{"formula": "α-quartz GeO2", "sg": "P3121", "case": "Mg on Ge's site, net spin 4 μB at charge +2 and 3 μB at charge +1, in a metastable form at charge +1", "xc": "HISS", "remark": "it has rearranged away from the named sites; the same atoms are lower as another defect; the spin is unsure; a real capture probably passes through an excited state; from an extrapolated curve; such barriers missed their lab check, and real ones can be far lower", "classical electron-capture energy barrier from the crossing of the configuration-coordinate curves, initial charge +2 [eV]": 2.47}
{"formula": "c-Si", "case": "cadmium substitutional, spin magnetic moments of 1 and 0 μB in charge states -1 and -2, respectively", "xc": "DD-r²SCAN", "remark": "the carrier changes its orbital on the way; from an extrapolated curve; such barriers missed their lab check, and real ones can be far lower", "classical barrier for hole capture at charge state -2 (configuration-coordinate diagram) [eV]": 1.33}
{"formula": "sapphire (Al2O3)", "case": "hydrogen in an interstitial position neighboring a substitutional hafnium impurity at the aluminum site, spin magnetic moments of 0 and 1 μB in charge states 0 and -1, respectively", "xc": "HSE", "remark": "such barriers missed their lab check, and real ones can be far lower", "classical electron-capture energy barrier from the crossing of the configuration-coordinate curves, initial charge 0 [eV]": 0.06, "electron capture barrier from Marcus theory (initial charge state 0) [eV]": 0.06}
{"formula": "cubic Sc2O3", "sg": "Ia-3", "case": "missing scandium atom, 6-coordinate Sc site, mean Sc–O bond length 2.12 Å, spin-only moments 1 μB (charge -2) and 0 μB (charge -3)", "xc": "r²SCAN", "remark": "one charge is never the lowest (negative U); such barriers missed their lab check, and real ones can be far lower", "classical electron-capture energy barrier from the crossing of the configuration-coordinate curves, initial charge -2 [eV]": 1.33}
{"formula": "monoclinic HfO2", "case": "hydrogen in an interstitial position neighboring a substitutional tantalum impurity at the hafnium site, spin magnetic moments of 1 and 0 μB in charge states +1 and 0, respectively, metastable in charge state +1", "xc": "HISS", "remark": "one charge is never the lowest (negative U); a lower electronic state was found; one vibration describes it poorly; such barriers missed their lab check, and real ones can be far lower", "classical electron-capture energy barrier from the crossing of the configuration-coordinate curves, initial charge +1 [eV]": 0.22, "electron capture barrier from Marcus theory (initial charge state +1) [eV]": 0.00}
{"formula": "zinc-blende GaAs", "sg": "F-43m", "case": "Cu on Ga's site, net spin 1 μB at charge -1 and 0 μB at charge -2", "xc": "DD-r²SCAN", "remark": "from an extrapolated curve; such barriers missed their lab check, and real ones can be far lower", "classical barrier for hole capture at charge state -2 (configuration-coordinate diagram) [eV]": 0.86}
{"formula": "monoclinic ZrO2", "case": "substitutional manganese impurity at the zirconium site, spin magnetic moments of 4 and 3 μB in charge states +1 and 0, respectively", "xc": "DD-r²SCAN", "remark": "the spin is unsure; the host also self-traps holes; from an extrapolated curve; such barriers missed their lab check, and real ones can be far lower", "classical barrier for hole capture at charge state 0 (configuration-coordinate diagram) [eV]": 0.00, "Marcus activation energy for hole capture by the defect in charge state 0 [eV]": 0.00}
{"formula": "beta-Ga2O3", "case": "oxygen interstitial neighboring hydrogen in an interstitial position, spin magnetic moments of 1 and 0 μB in charge states 0 and -1, respectively, metastable in charge state 0", "xc": "HISS", "remark": "one charge is never the lowest (negative U); the host also self-traps holes; from an extrapolated curve; such barriers missed their lab check, and real ones can be far lower", "classical barrier for hole capture at charge state -1 (configuration-coordinate diagram) [eV]": 0.08}